Simulation summary

With N12, we obtain for MgRh₄TiZn₂ in I4̄m2 a DOS within ~0.4 eV of EF of 0.427 states/eV per atom.
Calculations on NiSi₃Ta₂ in Fmmm with GGA-PBEsol yield a DOS within ~0.4 eV of EF of 0.487 states/eV per atom.